Calculated properties

At the HSE06 + transition-state theory with r2SCAN prefactors level, H interstitial in amorphous In-Mg-O (In:Mg = 5:1) (remark: a learned potential made the glass; the activation energy is too high, to judge by measurements on In-Ga-Zn oxides) shows a standard deviation over samples of the activation energy of the defect's diffusivity (charge +1, 100 to 400 °C) of 0.27 eV.
At the HISS + transition-state theory with r2SCAN prefactors level, H_i defect in amorphous In-Ga-Zn oxide, cation ratio In:Ga:Zn = 5:1:3 (remark: a learned potential made the glass; the activation energy is too high, to judge by measurements) shows a standard deviation over samples of the activation energy of the defect's diffusivity (charge +1, 100 to 400 °C) of 0.25 eV.
According to HSE06 (relaxed in HSE06) + transition-state theory with r2SCAN prefactors, oxygen vacancy in amorphous In–Ga–Zn–O (In:Ga:Zn = 3:2:1) (remark: a learned potential made the glass; not checked against measurements) has a standard deviation over samples of the activation energy of the defect's diffusivity (charge +2, 100 to 400 °C) of 0.23 eV.
At the HISS + transition-state theory with r2SCAN prefactors level, H_i defect in amorphous In-Al-Zn oxide, cation ratio In:Al:Zn = 3:1:2 (remark: a learned potential made the glass; the activation energy is too high, to judge by measurements on In-Ga-Zn oxides) shows a standard deviation over samples of the activation energy of the defect's diffusivity (charge +1, 100 to 400 °C) of 0.18 eV.